First-principles data

unsupported ultrathin film of alpha-phase Al2O3 (corundum, R-3c) consisting of 8 cation layers parallel to (10-10), indexed on a 4.8 × 4.8 × 13.0 Å cell, 2×1 cell, bare, doped with 1 Y for Al per 123 Å² cell, dopants in the second cation layer
functional: r2SCAN on r2SCAN+rVV10 geometries
remark: the same calculation in r2SCAN+rVV10 missed its lab check
segregation energy from the film's middle (negative if favorable): -2.770 eV per Y

a free-standing (001) film of 6 cation layers cut from monoclinic (P21/c) HfO2, 2×1 cell, bare, doped with 2 Y for Hf and 1 O vacancy per 53 Å² cell, dopants in the second cation layer
functional: PBEsol on r2SCAN+rVV10 geometries
remark: the same calculation in r2SCAN+rVV10 missed its lab check; includes a move of the O vacancy to the surface; the doped film is only metastable with the dopants in the middle
segregation energy from the film's middle (negative if favorable): -0.464 eV per Y

freestanding (100)-oriented Hf0.5Zr0.5O2 thin film 6 cation layers thick, cut from the ferroelectric orthorhombic Pca2_1 phase, polar axis c, Hf and Zr in alternate planes, 1×2 cell, bare, doped with 2 Y for Hf and 1 O vacancy per 51 Å² cell, dopants in the second cation layer at the face with the lower vacuum level before doping
functional: r2SCAN+rVV10
remark: this method missed its lab check; the doped film is only metastable; the doped film is only metastable with the dopants in the middle
segregation energy from the film's middle (negative if favorable): -0.070 eV per Y

freestanding (101)-oriented tetragonal ZrO2 (P42/nmc) thin film with a thickness of 6 cation layers, indexed on a 3.6 × 3.6 × 5.2 Å cell, bare, doped with 2 Y for Zr and 1 O vacancy per 45 Å² cell, dopants in the outermost cation layer
functional: LDA on r2SCAN+rVV10 geometries
remark: the same calculation in r2SCAN+rVV10 missed its lab check; the doped film is only metastable with the dopants in the middle
segregation energy from the film's middle (negative if favorable): -0.462 eV per Y